{"compound": "MnFeCo₃Ni₃", "space_group": "Pmmm", "system": "Cr_Mn defect, 1 in 4", "method": "DFT (PBEsol)", "remark": "doubtful", "DOS near EF (about ±0.4 eV) [states/eV per atom]": 1.163, "spin polarization ratio near the Fermi energy [%]": -7.42, "net spin magnetic moment per cell [Bohr magnetons]": 37.39, "max. atomic spin moment ms [Bohr magnetons]": 2.744}